At the PBEsol level, Mn substituting for Ni at the (111) twin boundary in MnP-type NiSi (2.63 solute atoms per nm²) shows a moment on the Mn solute atom of 1.84 μB.